Computed values

Cl-terminated monoclinic HfO2(-111) (2.3 terminal and 6.9 bridging Cl nm⁻²), reaction Cl* + RuO4 → RuO4Cl* (bound by one of its O in the place of that Cl), A = 1.31 nm² per cell by optB88-vdW//r2SCAN+rVV10 (remark: not checked against measurements; includes the strain of a crowded layer) -> reaction energy with the products still adsorbed, referenced to the separated reactants 0.50 eV